Computed values

silicon, Fe interstitial, charge +1, spin 3/2, about C3v symmetry, nucleus: Si with 4 Si at 2.35 to 2.39 Å and 1 Fe at 2.78 Å, 2.78 Å from the atom with the most spin, mean of 3 alike / r2SCAN on HSE06 geometries (remark: the isotropic part lacks core polarization) / isotropic ²⁹Si hyperfine coupling a: -3.73 MHz / axial ²⁹Si hyperfine coupling b (A∥ = a + 2b): 0.91 MHz